Computed values

With r²SCAN+rVV10, we obtain for an orthorhombic distrontium germanide (001)/silica (101) (P41212) stack a shortest interatomic distance across the interface of 2.40 Å and a potential step due to the interface dipole of -3.06 eV.
With r²SCAN+rVV10, we obtain for an orthorhombic dimolybdenum carbide (010)/titanium dioxide (101) (P42/mnm) stack a shortest interatomic distance across the interface of 2.07 Å and a potential step due to the interface dipole of -0.68 eV.
Calculations on an orthorhombic dinickel germanide (001)/ferroelectric orthorhombic zirconia (210) stack with r²SCAN+rVV10 yield a shortest interatomic distance across the interface of 1.93 Å and a potential step due to the interface dipole of 0.93 eV.
Calculations on a body-centered tetragonal indium (101)/orthorhombic germanium monosulfide (100) stack with r²SCAN+rVV10 yield a shortest interatomic distance across the interface of 3.09 Å and a potential step due to the interface dipole of -0.09 eV.
Calculations on a C15 MgCu2 (110)/orthorhombic antimony selenide (100) stack with r²SCAN+rVV10 yield a shortest interatomic distance across the interface of 2.36 Å and a potential step due to the interface dipole of -0.50 eV.
With r²SCAN+rVV10, we obtain for a FeB-type zirconium monogermanide (110)/cubic lithium bromide (100) stack a shortest interatomic distance across the interface of 2.83 Å and a potential step due to the interface dipole of 0.37 eV.
Calculations on Fm-3m Ca(110) on Pna21 CdP2(100) with r²SCAN+rVV10 yield a shortest interatomic distance across the interface of 2.76 Å and a potential step due to the interface dipole of -0.48 eV.
With r²SCAN+rVV10, we obtain for a hexagonal titanium diboride (10-11)/cubic indium oxide (110) stack a shortest interatomic distance across the interface of 1.42 Å and a potential step due to the interface dipole of 0.63 eV.
Calculations on a monoclinic Ni3Sn4 (001)/tetragonal Si3Ge (110) [diamond structure (100)] stack with r²SCAN+rVV10 yield a shortest interatomic distance across the interface of 2.21 Å and a potential step due to the interface dipole of -0.21 eV.
With r²SCAN+rVV10, we obtain for a tetragonal zirconium monosulfide (001)/trigonal lithium hexafluorozirconate (20-21) stack a shortest interatomic distance across the interface of 2.31 Å and a potential step due to the interface dipole of -0.22 eV.
With r²SCAN+rVV10, we obtain for Fm-3m Co(110) on P21/m TiS3(001) a shortest interatomic distance across the interface of 2.26 Å and a potential step due to the interface dipole of -0.37 eV.
Calculations on a trigonal tantalum hemicarbide (10-10)/α-Bi2Ti4O11 (100) stack with r²SCAN+rVV10 yield a shortest interatomic distance across the interface of 1.98 Å and a potential step due to the interface dipole of 0.40 eV.
With r²SCAN+rVV10, we obtain for a hexagonal Nb3Te4 (10-10)/tetragonal InGaP2 (001) [zincblende (100)] stack a shortest interatomic distance across the interface of 2.58 Å and a potential step due to the interface dipole of -0.53 eV.
Calculations on Fd-3m NdPt2(111) on P21/c La2SiO5(010) with r²SCAN+rVV10 yield a shortest interatomic distance across the interface of 2.31 Å and a potential step due to the interface dipole of 1.21 eV.
Calculations on R-3m Sb(01-15) on R3c ZnSnO3(11-20) with r²SCAN+rVV10 yield a shortest interatomic distance across the interface of 2.06 Å and a potential step due to the interface dipole of -1.43 eV.
With r²SCAN+rVV10, we obtain for a hexagonal thulium (10-11)/c-BN (110) stack a shortest interatomic distance across the interface of 2.27 Å and a potential step due to the interface dipole of -1.51 eV.